Simulation summary

compound  case  method  remark  result
MoOCl4 on Si-precovered Mo(110) (10.7 Si/nm²)  slab area 1.12 × 10⁻¹⁴ cm² per cell  rev-vdW-DF2  the surface itself rearranges; an adsorbed state may be short-lived; it may split as it lands; a ligand has nearly left the adsorbed molecule  shortest bond from adsorbate Mo to surface Si 2.72 Å; shortest bond from adsorbate Cl to surface Si 2.13 Å; shortest bond from adsorbate O to surface Si 1.64 Å; longest Mo-Cl bond length within the adsorbate 2.85 Å; Mo-O bond length within the adsorbate 1.91 Å
MoF2 adsorbed on Si-terminated t-MoSi2(112)  -  rev-vdW-DF2  the surface itself rearranges; some starts fell apart, so it may be short-lived  shortest bond from adsorbate Mo to surface Si 2.31 Å; shortest bond from adsorbate Mo to surface Mo 2.36 Å; shortest bond from adsorbate F to surface Si 1.70 Å; longest Mo-F bond length within the adsorbate 2.53 Å
MoCl2 adsorbed on Si-terminated Mo3Si(110)  -  rev-vdW-DF2  -  shortest bond from adsorbate Mo to surface Si 2.45 Å; shortest bond from adsorbate Mo to surface Mo 2.57 Å; shortest bond from adsorbate Cl to surface Mo 2.59 Å; longest Mo-Cl bond length within the adsorbate 2.42 Å
MoCl2 surface species on a Mo5Si3(110) slab with silicon termination  -  rev-vdW-DF2  -  shortest bond from adsorbate Mo to surface Si 2.36 Å; shortest bond from adsorbate Mo to surface Mo 2.80 Å; shortest bond from adsorbate Cl to surface Mo 2.50 Å; Mo-Cl bond length within the adsorbate 2.59 Å